rev-vdW-DF2 predicts that H2O adsorbed on Rh(111) precovered with 6.0 Cl per nm² (1.01 nm² cell) has a net Bader charge of the adsorbate of 0.08 e, a work function change upon adsorption, ΔΦ of -0.21 eV and a largest harmonic frequency of the adsorbed species of 3561 cm-1.

rev-vdW-DF2 predicts that AlH(CH2CHCH2) on Al/Co-terminated CoAl(110) has a net Bader charge of the adsorbate of 0.19 e, a work-function difference between the surface with and without the adsorbate, one adsorbate per 0.91 nm² of -1.06 eV and a largest harmonic frequency of the adsorbed species of 3062 cm-1.

rev-vdW-DF2 predicts that CH3C(O)2CHC(CH3)O adsorbed on the Ru (10-11) facet has a net Bader charge of the adsorbate of -1.54 e, a work-function difference between the surface with and without the adsorbate, one adsorbate per 0.93 nm² of -0.73 eV and a largest harmonic frequency of the adsorbed species of 3064 cm-1.

r2SCAN+rVV10 predicts that BuNH2 adsorbed on dried amorphous SiO2, with strained, exposed Si and 1.4 free OH per nm² (coverage 0.69 per nm², intact) (remark: one small patch, and a learned potential made the glass; the surface is metastable, as it has a lower form) has a net Bader charge of the adsorbate of 0.08 e and an adsorption-induced vacuum level shift of -1.01 eV.

rev-vdW-DF2 gives CH2CHC adsorbed on the (010) surface of ScSi with mixed Sc/Si termination (lattice parameters c < a < b) a net Bader charge of the adsorbate of -1.97 e, a work-function difference between the surface with and without the adsorbate, one adsorbate per 1.16 nm² of 0.25 eV and a largest harmonic frequency of the adsorbed species of 3116 cm-1.

r2SCAN+rVV10 gives EtSH adsorbed on hydroxylated wurtzite ZnO(10-10), with 3.0 terminal OH, 3.0 bridging OH and 3.0 H2O per nm² (0.75 intact molecules per nm²) (remark: at best metastable, as a reacted form is lower in r2SCAN+rVV10) a net Bader charge of the adsorbate of 0.01 e and an adsorption-induced vacuum level shift of -0.09 eV.

rev-vdW-DF2 gives atomic H on F-precovered Mo(110) (10.7 F/nm²) (in-plane cell area 1.12 nm²) (remark: the layer has a lower arrangement that the search missed) a net Bader charge of the adsorbate of -0.39 e, a work function change upon adsorption, ΔΦ of 0.17 eV and a largest harmonic frequency of the adsorbed species of 1388 cm-1.

rev-vdW-DF2 gives TiCl4 on Si-terminated C54 TiSi2(111) with 17.6 preadsorbed Ti atoms per nm² (in-plane cell area 1.36 nm²) (remark: it may split as it lands) a net Bader charge of the adsorbate of -2.15 e, a work function change upon adsorption, ΔΦ of 0.32 eV and a largest harmonic frequency of the adsorbed species of 278 cm-1.

r2SCAN+rVV10 gives HNMe2 adsorbed on Si0.5Ge0.5(100), with OH on each dimer's Si and H on its Ge, on alternate sides of the row (0.82 intact molecules per nm²) (remark: one random arrangement of the alloy) a net Bader charge of the adsorbate of 0.08 e and an adsorption-induced vacuum level shift of -0.32 eV.

r2SCAN+rVV10 predicts that C2H6 adsorbed on Ge(100)-(2×1), with one H on each dimer atom (coverage 0.78 per nm², intact) has a net Bader charge of the adsorbate of -0.02 e and an adsorption-induced vacuum level shift of -0.05 eV.

r2SCAN+rVV10 predicts that Hf(OMe)4 adsorbed on W(110), with half a layer of O in threefold hollows (2×1) (0.88 intact molecules per nm²) has a net Bader charge of the adsorbate of 0.07 e and an adsorption-induced work function change of -0.87 eV.

rev-vdW-DF2 predicts that Hf(N(CH3)2)Cp adsorbed on Si-terminated HfSi(210) (axes b < c < a) has a net Bader charge of the adsorbate of 0.25 e, a work-function difference between the surface with and without the adsorbate, one adsorbate per 1.07 nm² of -0.92 eV and a largest harmonic frequency of the adsorbed species of 3149 cm-1.

r2SCAN+rVV10 predicts that 3-hexyne adsorbed on amorphous HfO2 with 6.7 OH per nm² (coverage 0.84 per nm², intact) (remark: one small patch, and a learned potential made the glass) has a net Bader charge of the adsorbate of 0.00 e and an adsorption-induced vacuum level shift of -0.16 eV.

rev-vdW-DF2 predicts that EtCp adsorbed on Ni/Si-terminated NiSi(111) has a net Bader charge of the adsorbate of -1.70 e, a work-function difference between the surface with and without the adsorbate, one adsorbate per 1.16 nm² of -0.77 eV and a largest harmonic frequency of the adsorbed species of 3104 cm-1.

rev-vdW-DF2 gives CH2CH adsorbed on Co/Si-terminated CoSi2(110) a net Bader charge of the adsorbate of -0.83 e, a work-function difference between the surface with and without the adsorbate, one adsorbate per 1.21 nm² of -0.22 eV and a largest harmonic frequency of the adsorbed species of 3090 cm-1.

r2SCAN+rVV10 gives ZnEt2 adsorbed on bare rutile SnO2(110) (0.78 intact molecules per nm²) (remark: the gap nearly closes, so it's sensitive to the cell and method; at best metastable, as a reacted form is lower in r2SCAN+rVV10) a net Bader charge of the adsorbate of 0.76 e, an adsorption-induced vacuum level shift of -1.56 eV and an adsorbate magnetic moment, Hirshfeld spin analysis, magnitude of 0.96 Bohr magnetons.

r2SCAN+rVV10 gives Mo(NMe2)4 adsorbed on bare Co(0001) (0.68 intact molecules per nm²) a net Bader charge of the adsorbate of 0.00 e, an adsorption-induced work function change of -1.53 eV and an adsorbate magnetic moment, Hirshfeld spin analysis, magnitude of 0.29 Bohr magnetons.

r2SCAN+rVV10 gives MeSH adsorbed on bare Si(100), with buckled dimers (p(2×2)) (0.85 intact molecules per nm²) (remark: at best metastable, as a reacted form is lower in r2SCAN+rVV10) a net Bader charge of the adsorbate of -0.02 e and an adsorption-induced vacuum level shift of -0.67 eV.

rev-vdW-DF2 gives CHCHC adsorbed on the Ir (111) facet a net Bader charge of the adsorbate of -0.48 e, a work-function difference between the surface with and without the adsorbate, one adsorbate per 1.03 nm² of -0.57 eV and a largest harmonic frequency of the adsorbed species of 3046 cm-1.

r2SCAN+rVV10 predicts that 1,4-di-tert-butyl-1,4-diazabutadiene adsorbed on bare Cu(111) (0.67 intact molecules per nm²) has a net Bader charge of the adsorbate of -0.91 e and an adsorption-induced work function change of -1.01 eV.

r2SCAN+rVV10 gives Zr(NEtMe)4 adsorbed on hydroxylated monoclinic ZrO2(-111), with 4.5 bridging OH per nm² (0.75 intact molecules per nm²) (remark: a bond of the surface opens) a net Bader charge of the adsorbate of 0.07 e and an adsorption-induced vacuum level shift of -0.41 eV.

rev-vdW-DF2 predicts that atomic P adsorbate on the NbSi2(10-12) surface with Si termination has a net Bader charge of the adsorbate of -1.01 e, a work-function difference between the surface with and without the adsorbate, one adsorbate per 1.53 nm² of 0.00 eV and a largest harmonic frequency of the adsorbed species of 320 cm-1.

r2SCAN+rVV10 predicts that EtI adsorbed on bare Cu2O(111) (0.81 intact molecules per nm²) has a net Bader charge of the adsorbate of 0.17 e and an adsorption-induced vacuum level shift of -0.84 eV.

rev-vdW-DF2 gives Ir(CH3C(O)CHC(CH2)O)(acac) adsorbed on Al/Ir-terminated IrAl(110) (acac: acetylacetonate) a net Bader charge of the adsorbate of -1.54 e, a work-function difference between the surface with and without the adsorbate, one adsorbate per 1.79 nm² of -1.23 eV and a largest harmonic frequency of the adsorbed species of 3118 cm-1.